Compound, System, Theory, Remark, ΔE_diss(0 K) [eV]
gas-phase dissociation nPrNH2 → CH3CH2CHNH2 + H, parent molecule: propylamine, r2SCAN-D4//ωB97X-D3(BJ), not checked against measurements, 3.64
dissociation of IrFCl₂ into IrCl₂ and F in the gas phase, -, PBE0-D3(BJ)//ωB97X-D3(BJ), not checked against measurements, 3.21
AlH₂(NCO)(g) dissociating to AlH₂(g) and NCO(g), -, PBE0-D3(BJ)//ωB97X-D3(BJ), not checked against measurements, 5.19
gas-phase dissociation HfCl(OMe) → HfCl + OCH3, -, r2SCAN-D4//ωB97X-D3(BJ), not checked against measurements; the spin-orbit correction may lower a closed shell slightly too much, 5.28
the gas-phase dissociation InH2(PH3) → InH(PH3) + H, -, ωB97M-V//ωB97X-D3(BJ), not checked against measurements, 1.59
dissociation of CH₂I₂ into CH₂I and I in the gas phase, -, CCSD(T)//ωB97X-D3(BJ), not checked against measurements, 2.11
gas-phase dissociation GeMe3(vinyl) → GeMe2(vinyl) + CH3, -, r2SCAN-D4//ωB97X-D3(BJ), not checked against measurements, 3.08
the gas-phase dissociation InMe2(SiH3) → InMe(SiH3) + CH3, -, ωB97M-V//ωB97X-D3(BJ), not checked against measurements, 2.70
separation of gas-phase Ta(OH) into neutral Ta and OH fragments, -, PBE0-D3(BJ)//ωB97X-D3(BJ), "not checked against measurements; includes a large, rough spin-orbit shift; an atom's spin-orbit lowering may be too small", 4.71
FSO₃H(g) dissociating to SO₂F(g) and OH(g), parent molecule: fluorosulfonic acid, r2SCAN-D4//ωB97X-D3(BJ), not checked against measurements, 3.66
the gas-phase dissociation Si(OEt)3 → Si(OEt)2 + OEt, -, r2SCAN-D4//ωB97X-D3(BJ), not checked against measurements; a structure keeps a stray imaginary mode, 2.87
the gas-phase dissociation GeH2I → GeH2 + I, -, B2GP-PLYP-D3(BJ)//ωB97X-D3(BJ), not checked against measurements, 1.89